When SnGeSi₇C₃ (Cm, no. 8) is calculated with DFT-PBEsol, the average volume per atom is 15.4 Å^3/atom. We ran Stillinger-Weber (force field) on ordered Cd₀.₆Zn₀.₄S (Imm2, no. 44) and found that its average volume per atom is 22.7 Å^3/atom. When ScO₂ (scandium dioxide) (C2/m, no. 12) is calculated with DFT-PBEsol, the average volume per atom is 10.4 Å^3/atom. When Sr₂Ag₂ZrSe₅ (C2/m, no. 12) is calculated with DFT-HSE06, the average volume per atom is 25.4 Å^3/atom. We ran DFT-PBEsol on BaAg2Te2 (Pnma) and found that its average volume per atom is 28.8 Å^3/atom. When K₂TlInAu₄I₈ (P222, no. 16) is calculated with DFT-HSE06, the average volume per atom is 41.5 Å^3/atom. When NbCr₂SeS₅ (Cm, no. 8) is calculated with rev-vdW-DF2, the average volume per atom is 18.1 Å^3/atom. We ran DFT-PBEsol on Cs₂LaRuO₆ (I4/mmm, no. 139) and found that its average volume per atom is 15.9 Å^3/atom.